First-principles data

## the reaction 1/3 Ru3(CO)12(g) + 2 O2(g) → Ru(s) + 4 CO2(g)
ωB97M-V with measured sublimation enthalpies results
remark: this method missed its lab check
ΔrH(298 K): -10.16 eV

## the reaction Mo((CH3)3CN)2Cl2(g) → Mo(s) + 2 CH3C(CH2)CH3(g) + N2(g) + 2 HCl(g)
ωB97M(2) with measured sublimation enthalpies results
remark: the same calculation in ωB97M-V missed its lab check
ΔrH(298 K): 1.77 eV

## the reaction Rh(C2H4)2(acac)(g) + 47/2 H2O2(g) → Rh(s) + 9 CO2(g) + 31 H2O(g), acac: acetylacetonate
ωB97M-V with measured sublimation enthalpies results
remark: this method missed its lab check
ΔrH(298 K): -77.86 eV